* a-InGaZnO (In:Ga:Zn = 2:1:1), O atom (neighbours Zn at 1.98 Å (which has 5 O), In at 2.02 Å (5 O), In at 2.15 Å (6 O); 3.02 Å from the defect) at an O vacancy (charge 0; the missing O was bonded to 2 In and 1 Ga; nearest metals Ga at 1.6 Å, In at 1.9 Å, In at 2.6 Å, Zn at 2.7 Å and Zn at 2.9 Å), 1 eV broadening, energy scale calibrated to ZnO's measured peak: r2SCAN with half a core hole (remark: such values missed their lab check; a learned potential made the glass) E_onset (O K-edge, σ = 0.25 Mb) 530.36 eV, centroid energy of the O K-edge absorption spectrum between 528 and 548 eV 538.73 eV, O K-edge XANES peak energy (peak 1 of 3) 533.2 eV, absorption peak position E_peak at the O K edge (peak 2 of 3) 537.6 eV, energy of the 3rd of 3 peaks in the O K-edge XAS spectrum 542.5 eV
* amorphous SiO2 film surface with an areal OH density of 4.1/nm², reaction OH* + APTES → C9H22NO3Si* + H2O (APTES = (3-aminopropyl)triethoxysilane), 1.45 nm² cell, gas at 10 Pa: transition-state theory on r2SCAN+rVV10 (remark: this method missed its lab check on sticking probabilities; a lower path may exist; one patch of a glass that a learned potential made; the slab has a lower form; with estimated vibrations) log10 A (s⁻¹), reaction from the adsorbed state, 250 °C 12.9, log10 of the first-order rate constant for reaction of the adsorbed species, in s⁻¹, at 250 °C -3.1
* a-InGaZnO (In:Ga:Zn = 2:2:1), Ga atom (bonded to 4 O at 1.82 to 1.91 Å), defect-free, quenched sample 8: HSE06 on r2SCAN geometries (remark: such values missed their lab check; a learned potential made the glass) nuclear quadrupole coupling constant C_Q of ⁷¹Ga -19.5 MHz
* CoSi (space group P213), (100) surface, outer planes as cut: Si/Co/Co/Si at depths of 0.0/0.1/1.3/1.4 Å: RPBE//rev-vdW-DF2 (remark: not checked against measurements) surface energy γ 2.31 J m-2
* bare Cu(111) surface, one impact of a neutral 5 eV H atom, incident along the normal, aimed at a point 0.1 Å from the highest Cu atom, on a line that passes 0.10 Å from Cu at the top and 1.36 Å from Cu 2.1 Å below the top, slab at 0 K, at the moment of the greatest force on the projectile: r2SCAN+rVV10 on r2SCAN geometries (remark: not checked against measurements; one trajectory, not a mean; leaves out the loss to the electrons, which may be larger) potential energy V (zero for the slab at rest with the projectile far away) 4.70 eV
* an intermediate of the gas-phase oxidative addition Ni(PF3)3 + H2 → NiH2(PF3)3, singlet, with both the old and the new bonds: PW6B95-D3(BJ)//ωB97X-D3(BJ) (remark: not checked against measurements) enthalpy at 298 K with respect to the infinitely separated reactants -38.3 kJ mol⁻¹
* a 3-atom Ni cluster on TiN(111), with a full layer of O in the places of the next N, lowest form found, unreacted with the surface: RPBE (remark: the same calculation in r2SCAN+rVV10 missed its lab check; an idealized termination) energy released per atom when isolated adatoms aggregate into the cluster (positive if exothermic) 0.43 eV, formation energy per metal atom (reference: bulk metal) 1.79 eV, energy released per atom on forming the adsorbed cluster from free gas-phase atoms (positive if exothermic) 2.34 eV
* gas-phase dissociation Nb(NtBu)H2 → NbH2 + NtBu: CCSD(T)//ωB97X-D3(BJ) (remark: not checked against measurements; some of this molecule's thresholds have a large triples correction) BDE at 0 K 5.99 eV
* BPSG with an atomic ratio B:P:Si = 3:2:14 (modeled as Si28B6P4O75), one NO molecule, at one cell's lowest site, centred 2.76 Å from the nearest atom of the undisturbed glass, closest contact N to O 2.68 Å: r2SCAN+rVV10 (remark: not checked against measurements; the glass is a bond-switching model; the search can miss sites where the gas takes an electron or reacts) gas insertion energy E_ins (w.r.t. the free gas, negative for binding) -0.34 eV, zero-point energy correction to the solution energy 0.03 eV
* polar orthorhombic (Pca21) HfO2 with Pb on 3.12% of the cation sites and compensating vacancies on 1.56% of the O sites, stress-free, one quasi-random Hf31PbO63 cell: HSE (remark: not checked against measurements) one third of the trace of the optical dielectric tensor 4.47
* α-AlF3(01-12) with one added AlF3 unit, reaction Al* + 3 F* + 3 Hhfac(g) → Al(hfac)3(g) + 3 HF(g) at the added Al atom (originally bonded to 5 F), 1.92 nm² cell: r2SCAN+rVV10 (remark: this method missed its lab check on which materials etch) overall reaction energy per removed atom 1.96 eV
* Si vacancy near the interface of SiO2 on Si(001) under 1.5% biaxial compression, 7.7 Å into the Si from interface 1, at a site bonded to 4 Si: HSE (remark: one site in one model; this method missed its lab check) effective correlation energy U_eff at charge state +1 0.27 eV, effective correlation energy U_eff at charge state 0 0.62 eV, effective correlation energy U_eff at charge state -1 0.24 eV